Simulation summary

Compound; Space group; Case; Theory; Remark; Result
ordered Hf0.5Zr0.5CuGa; P-6m2; (2+2) SL; hybrid DFT (HSE06); -; mean density of states in a window of roughly ±0.4 eV centred on EF 0.512 states/eV per atom
BaNi2Ga; R-3m; -; DFT (PBEsol); -; E_form -0.30 eV/atom
IrNi4; I4/m; -; WC; -; "mean density of states in a window of roughly ±0.4 eV centred on EF 1.687 states/eV per atom; largest local magnetic moment (spin contribution) 0.000 μB"
CoPdNi2; R-3m; -; SevenNet-l3i5 (machine-learned potential); -; "Hill shear modulus 81.87 GPa; Young's modulus (Voigt–Reuss–Hill average) 223.5 GPa; C11 411.4 GPa; C12 227.0 GPa; C13 186.9 GPa; C33 457.1 GPa"
ordered Hf0.5Zr0.5GaSn2; Cmmm; (1+1) SL; DFT (LDA); doubtful: differences from other cells or methods may come from unequal k-meshes, smearings or other settings; mean density of states in a window of roughly ±0.4 eV centred on EF 0.599 states/eV per atom
SrCaAu2Bi2; P3m1; 2 + 2 superlattice; N12-SX; -; calculated band gap 0.00 eV
SnHgSe2; -; sheet, two layers, parallel, Se over a hollow; rVV10; -; adhesion energy between the two layers 0.349 J m-2
Pt2B; Pnnm; -; hybrid DFT (HSE06); -; calculated band gap 0.00 eV
B19 WIr; -; -; RPA@r2SCAN; -; E_form -0.32 eV/atom
Ti2Ta2NbWCo2; P-4m2; (1+1) SL; DFT (r2SCAN); -; mean density of states in a window of roughly ±0.4 eV centred on EF 0.768 states/eV per atom
ordered Cd0.5Zn0.25Hg0.25S; Pm; (1+1) SL; DFT (LDA); doubtful: it includes the strain energy of another functional's geometry; E_form -0.60 eV/atom
Fe2CoNi2Ir7; Cmm2; (2+2) SL; HSEsol; -; net spin moment 0.99 μB per atom
V2Cr2GaSnC2; P3m1; 1 + 1 superlattice; DFT (r2SCAN); -; "mean density of states in a window of roughly ±0.4 eV centred on EF 0.669 states/eV per atom; spin polarization near the Fermi level 26.16 %; largest local magnetic moment (spin contribution) 2.643 μB"
Pd3CuAgSb; Pmmm; (1+1) SL; mBEEF; -; mean density of states in a window of roughly ±0.4 eV centred on EF 0.381 states/eV per atom
K2CAs2; C2/m; -; DFT (PBEsol); -; atomic volume 30.4 Å^3/atom
Cu5Pt5InPb; Pmmm; (1+1) SL; DFT (PBEsol); -; atomic volume 14.6 Å^3/atom
SrMg2Sn2; I4/mmm; -; TASK; -; calculated band gap 0.00 eV
InN; P42/mnm; -; hybrid DFT (HSE06); -; 50th-percentile optical transition energy 6.178 eV
LiBSe2; I-42d; -; MS-PBEl; -; "photon energy at which the absorption coefficient reaches 10 μm⁻¹ 4.253 eV; R(589 nm) 19.41 %; refractive index at a wavelength of 589 nm 2.575; extinction coefficient k at 589 nm 0.000; refractive index at a wavelength of 193 nm 2.668; extinction coefficient k at 193 nm 2.427"
chalcopyrite ZnSiAs2; I-42d; -; hybrid DFT (HSE06); -; atomic volume 21.6 Å^3/atom
AlB2-type NbB2; -; -; DFT (r2SCAN); -; mean density of states in a window of roughly ±0.4 eV centred on EF 0.330 states/eV per atom
LiBS2; I-42d; -; hybrid DFT (HSE06); -; "photon energy at which the absorption coefficient reaches 10 μm⁻¹ 5.428 eV; R(589 nm) 16.18 %; refractive index at a wavelength of 589 nm 2.346; extinction coefficient k at 589 nm 0.000; refractive index at a wavelength of 193 nm 3.540; extinction coefficient k at 193 nm 1.462"
K2ScInO4; P-6m2; (2+2) SL; LDA (VWN); -; orientationally averaged effective hole mass (harmonic average) 1.266 m₀
VWO4; Pmn21; (2+2) SL; MACE-MPA-0 (machine-learned potential); doubtful: it relaxed to a cell whose proportions differ from the given one's by over 8%; atomic volume 12.6 Å^3/atom